Computed values

compound; case; method; remark; result
otherwise clean silicon (001)-(2×1) surface; reaction F* + H* → HF(g) (recombinative desorption) at the two atoms of one dimer (Ge-F and Ge-H), cell cross-section 2.36 nm² parallel to the surface; transition-state theory on r²SCAN+rVV10; this method missed its lab check on barriers; "log10 of the rate constant of crossing the barrier in s⁻¹ (400 °C) 0.8; log10 of the rate constant of crossing the barrier in s⁻¹ (600 °C) 3.6; log10 of the rate constant of crossing the barrier in s⁻¹ (800 °C) 5.4; log10 of the rate constant of crossing the barrier in s⁻¹ (1000 °C) 6.7"
OH-terminated α-cristobalite SiO2(101), 4.9 single SiOH/nm²; "reaction O-SiMe3* + ZrCl4 → O-ZrCl3* + SiMe3Cl (inhibitor's displacement; following O-H* + SiMe3(NMe2) → O-SiMe3* + HNMe2; the grafted Si is bonded to one O of the surface), cell cross-section 1.63 nm² parallel to the surface"; transition-state theory on HSE06-D3(BJ)//r²SCAN+rVV10; "not checked against measurements; a higher saddle may lie on the way"; log10 of the rate constant of crossing the barrier in s⁻¹ (from the adsorbed state, 400 °C) -3.3
bare Si(001)-2×1 surface; "reaction SiH3CH3(g) → SiH3* + CH3* (dissociative adsorption; the two halves go to the two atoms of one dimer) at whichever two nearby dimer atoms give the lowest path (bare Si and bare Si), cell cross-section 2.36 nm² parallel to the surface"; transition-state theory on HSE06-D3(BJ)//r²SCAN+rVV10; r2SCAN+rVV10 missed its lab check on barriers; "log10 of the rate constant of crossing the barrier in s⁻¹ (from the adsorbed state, 800 °C) 6.1; log10 of the rate constant of crossing the barrier in s⁻¹ (from the adsorbed state, 1000 °C) 7.0"